{"formula": "manganous oxide (MnO)", "sg": "No. 12", "xc": "PBE", "ρ [g cm⁻³]": 5.563, "mean nearest-neighbour distance [Å]": 1.987, "cell length a [Å]": 9.478, "b [Å]": 3.979, "cell parameter along the c axis [Å]": 5.956, "β (conventional cell) [deg]": 109.5, "observed": "MnO (Fm-3m): density 5.39 g/cm³ (single crystal, 298 K)"}
{"formula": "Al3Se2S", "sg": "No. 8", "xc": "PBE+D3(BJ)", "ρ [g cm⁻³]": 3.183, "mean nearest-neighbour distance [Å]": 2.382, "cell length a [Å]": 19.04, "b [Å]": 3.670, "cell parameter along the c axis [Å]": 9.156, "β (conventional cell) [deg]": 117.9}
{"formula": "barium zirconium titanium oxide Ba2ZrTiO6", "sg": "No. 225", "xc": "LDA", "ρ [g cm⁻³]": 6.362, "mean nearest-neighbour distance [Å]": 2.158, "cell length a [Å]": 8.104, "⟨d⟩ from the Ba site to its 8 NNs [Å]": 2.866}
{"formula": "Al2Au", "sg": "I4/mcm", "xc": "PBEsol", "ρ [g cm⁻³]": 8.089, "mean nearest-neighbour distance [Å]": 2.647, "cell length a [Å]": 6.211, "⟨d⟩ from the Au site to its 10 NNs [Å]": 2.707, "observed": "Al2Au (C1, Fm-3m): density 7.5 g/cm³"}
{"formula": "Ge3Sn", "sg": "C2/m", "xc": "PBEsol", "ρ [g cm⁻³]": 5.439, "mean nearest-neighbour distance [Å]": 2.509, "cell length a [Å]": 15.46, "b [Å]": 4.158, "cell parameter along the c axis [Å]": 7.204, "β (conventional cell) [deg]": 117.4}
{"formula": "Ba3GeSe4", "sg": "No. 221", "xc": "PBEsol", "ρ [g cm⁻³]": 5.053, "mean nearest-neighbour distance [Å]": 3.204, "cell length a [Å]": 6.408, "⟨d⟩ from the Se site to its 6 NNs [Å]": 3.204}
{"formula": "SnSiO4", "sg": "C2/m", "xc": "PBEsol", "ρ [g cm⁻³]": 5.856, "mean nearest-neighbour distance [Å]": 1.856, "cell length a [Å]": 8.875, "b [Å]": 5.921, "cell parameter along the c axis [Å]": 9.102, "β (conventional cell) [deg]": 91.30}
{"formula": "intermetallic K3Sr", "sg": "No. 221", "xc": "r2SCAN", "ρ [g cm⁻³]": 1.207, "mean nearest-neighbour distance [Å]": 4.637, "cell length a [Å]": 6.557, "⟨d⟩ from the K site to its 12 NNs [Å]": 4.637}